DFT results

- bare (001) face of TiSi2 in the C54 structure (Strukturbericht notation), MoCl5 adsorbed on a full inhibitor layer of pyridine (bound by pyridine → C5H4N* + H*; 3.8 per nm²), cell footprint 1.57 nm²: r²SCAN+rVV10 (remark: the slab has a lower form) minimum interatomic distance between Cl of the adsorbed molecule and Ti of the substrate surface 2.64 Å, height of the precursor Mo atom above the topmost heavy atom of the undisturbed layer 0.0 Å, net charge of the adsorbed molecule by Bader charge analysis -1.43 e
- bare TiN(100) surface, MoO2Cl2 adsorbed on a full inhibitor layer of pyrrole (bound by pyrrole → C4H4N* + ½ H2; 3.9 per nm²), cell footprint 1.78 nm²: r²SCAN+rVV10 (remark: the inhibitors move aside, over an unknown barrier) minimum interatomic distance between Cl of the adsorbed molecule and Ti of the substrate surface 2.50 Å, minimum interatomic distance between O of the adsorbed molecule and Ti of the substrate surface 1.90 Å, height of the precursor Mo atom above the topmost heavy atom of the undisturbed layer -1.3 Å, net charge of the adsorbed molecule by Bader charge analysis -1.20 e